Calculated properties

HSE predicts that Hf2WCr3 (R-3m, no. 166) has an E_form of 0.5 eV atom⁻¹.
TM predicts that a sheet of In2SSe2 (C2/m, no. 12) (2 layers) has a computed Eg^dir of 1.637 eV.
r²SCAN predicts that EuPtGe(001) surface (P213, no. 198) (6.5 Å film) has an electronic DOS in a window of about ±0.2 eV centered on the Fermi energy of 1.496 states/eV per atom, a degree of spin polarisation around EF of 68.65 % and a maximum local spin moment of 6.903 μ_B.
rVV10 gives As substituting for Se (site 4 of 4) in ZrSSe (P3m1) (25% As) (remark: doubtful) a net spin magnetic moment per cell of 0.093 μ_B and a maximum local spin moment of 0.051 μ_B.
PET-OMat-S (machine-learned potential) gives SrTe3 (P-421m, no. 113) a lowest optical phonon frequency at Γ (imaginary shown as negative) of 31.07 1/cm.
r²SCAN gives the Ru_Os defect in GdOs2Si2 (I4/mmm, no. 139) (1 in 10) an electronic DOS in a window of about ±0.4 eV centered on the Fermi energy of 0.529 states/eV per atom, a degree of spin polarisation around EF of -4.94 %, a net spin magnetic moment per cell of 35.85 μ_B and a maximum local spin moment of 6.821 μ_B.
MACE-MPA-0 (machine-learned potential) predicts that MnCo2Ge (Fm-3m, no. 225) has a volume per atom of 12 Å³ per atom.
r²SCAN gives Ti5Co3Al2 (P4/mmm, no. 123) a volume per atom of 14 Å³ per atom.
HSE predicts that caesium hexachloroosmate(110) surface (Fm-3m, no. 225) (10.8 Å film) has a computed VBM–CBM gap of 1.2 eV.
GGA-PBEsol predicts that the neutral v_Cd defect in Pb2CdSnTe4 (P4mm, no. 99) (32-atom cell, from the pure elements) has an energy of formation of 1.2 eV.
PET-MAD-S 1.6+D3(BJ) (machine-learned potential) predicts that BeZnTeSe (Pmc21) has an incompressibility of 60 GPa.
r²SCAN gives the (110) surface of CaAuInGa (C2/m) (8.2 Å film) an electron work function of 3.0 eV.
r²SCAN predicts that the Fe_Ru defect in RuAl6 (Cmcm, no. 63) (1 in 4) has a unit cell dimension a of 7.434 angstrom, a cell length b of 6.485 angstrom, a c-axis lattice parameter of 8.894 angstrom, an average bond length at the dopant site (10 nearest neighbors) of 2.526 angstrom and a volumetric strain based on volume per atom of -1.322 %.
GGA-PBEsol gives iron tetraphosphide(001) surface (C2221, no. 20) (10.9 Å film) an electron work function of 5.3 eV.
LDA gives Zr substituting for Hf in HfPd3 (Pm-3m) (1 in 8) (remark: doubtful: it includes the strain energy of another functional's geometry) a substitution energy E_sub of 0.3 eV.
r²SCAN gives the Ga_B defect in Pt3B2 (R-3c, no. 167) (1 in 16) an electronic DOS in a window of about ±0.4 eV centered on the Fermi energy of 0.149 states/eV per atom.
GGA-PBEsol predicts that Ge substituting for Ga (next to 9 Mn) in Mn6Ga5 (P63/mmc) (1 in 20) has an electronic DOS in a window of about ±0.4 eV centered on the Fermi energy of 0.728 states/eV per atom, a degree of spin polarisation around EF of 19.01 %, a net spin magnetic moment per cell of 46.87 μ_B and a maximum local spin moment of 2.365 μ_B.
MACE-MPA-0 (machine-learned potential) predicts that the Co_Ta defect in tantalum (Im-3m, no. 229) (1 in 32) has a substitution energy E_sub of -0.1 eV.
optB86b-vdW gives the W_Ti defect in ZrTiSe4 (P2/m, no. 10) (1 in 4) an electronic DOS in a window of about ±0.4 eV centered on the Fermi energy of 0.421 states/eV per atom.
LDA gives the Hg_Al defect (site 1 of 2) in InGaAl2N4 (I-4, no. 82) (1 in 8) a computed largest energy gap near the Fermi level of 1.130 eV and a computed occupied-unoccupied gap of 0.000 eV.
GGA-PBEsol predicts that CsCdInP2 (C2/m, no. 12) has a conduction-band effective mass of 0.16 mₑ.
PET-MAD-S 1.6 (machine-learned potential) predicts that Ta2WGe3Si3 (C2, no. 5) has an incompressibility of 162 GPa.
GGA-PBEsol predicts that the Ag_Zn defect (site 2 of 2) in MgZn4O5 (Immm, no. 71) (1 in 20) has a net spin magnetic moment per cell of 1 μ_B and a maximum local spin moment of 0.370 μ_B.
LDA predicts that the Cd_In defect (site 3 of 3) in In3Ga3AlP7 (R3m, no. 160) (1 in 9) has a computed occupied-unoccupied gap of 0.000 eV.
HSE predicts that the (100) surface of TiAu4 (I4/m) (12.9 Å film) has a computed VBM–CBM gap of 0.0 eV.
MACE-MPA-0 (machine-learned potential) predicts that Nb substituting for Zr in Zr3O (P6322) (1 in 18) has a substitution energy E_sub of 1.0 eV.
BEEF-vdW predicts that the (10-10) surface of Sc3RhNi2Sn3 (P-62m) (12.6 Å film) has an electron work function of 3.9 eV.
GGA-PBEsol predicts that HgZn3S3Te (P3m1, no. 156) has an E_form of -0.5 eV atom⁻¹.
r²SCAN predicts that CuInSn2(110) surface (P4/mmm, no. 123) (11.3 Å film) has a surface energy γ of 0.3 J/m2.
GGA-PBEsol predicts that Ta2CrFe2Ru (C2/m, no. 12) has a total magnetic moment per atom of 0.2 μB/atom.
r²SCAN gives Rb7KH2Cl2Br4 (Cm, no. 8) an energy of mixing ΔE_mix (reference states: K4HClBr2 and Rb4HClBr2, both in space group P2/m) of 2.859 meV per atom.
B3LYP predicts that SrSe3 (P-421m, no. 113) has a median optical transition energy of 5.590 eV.